DFT results

When Rb2HgMnBr6 (space group C2/m) is calculated with r2SCAN+U+rVV10, the absolute value of the nuclear quadrupole coupling constant of manganese is 2.36 MHz and the highest nuclear quadrupole resonance frequency of manganese is 0.699 MHz. We ran DFT-r2SCAN on monoclinic InGaAl2S6 (space group C2/c, no. 15) and found that its absolute value of the nuclear quadrupole coupling constant of gallium is 24.6 MHz, its highest nuclear quadrupole resonance frequency of gallium is 12.7 MHz, its EFG Vzz (Al) is -1.94 ×10²¹ V/m², its ηQ(Al) is 0.76, its absolute value of the nuclear quadrupole coupling constant of aluminum is 6.89 MHz and its highest nuclear quadrupole resonance frequency of aluminum is 1.90 MHz. We ran r2SCAN+rVV10 on rhombohedral SrLaAsTe (space group R3m, no. 160) and found that its absolute value of the nuclear quadrupole coupling constant of lanthanum is 11.4 MHz, its highest nuclear quadrupole resonance frequency of lanthanum is 2.45 MHz, its EFG Vzz (As) is 1.94 ×10²¹ V/m², its ηQ(As) is 0.00, its absolute value of the nuclear quadrupole coupling constant of arsenic is 14.6 MHz and its highest nuclear quadrupole resonance frequency of arsenic is 7.31 MHz. We ran DFT-r2SCAN on rhombohedral MgMnS2 (space group R3m, no. 160) and found that its absolute value of the nuclear quadrupole coupling constant of manganese is 3.35 MHz and its highest nuclear quadrupole resonance frequency of manganese is 0.920 MHz. When monoclinic Na2CuCdF6 (space group P2_1/c, no. 14) is calculated with r2SCAN+U, the absolute value of the nuclear quadrupole coupling constant of copper is 133 MHz, the highest nuclear quadrupole resonance frequency of copper is 66.3 MHz, the EFG Vzz (Cd) is -7.21 ×10²¹ V/m² and the ηQ(Cd) is 0.47. We ran r2SCAN+rVV10 on monoclinic RbNbOBr2Cl2 (space group C2, no. 5) and found that its absolute value of the nuclear quadrupole coupling constant of chlorine is 16.3 MHz and its highest nuclear quadrupole resonance frequency of chlorine is 8.49 MHz. We ran DFT-r2SCAN on TiPdPt2 (space group P4/mmm) and found that its absolute value of the nuclear quadrupole coupling constant of palladium is 97.6 MHz and its highest nuclear quadrupole resonance frequency of palladium is 29.3 MHz. We ran DFT-r2SCAN on Co3CuSb12 (space group R-3) and found that its absolute value of the nuclear quadrupole coupling constant of copper is 2.99 MHz and its highest nuclear quadrupole resonance frequency of copper is 1.50 MHz.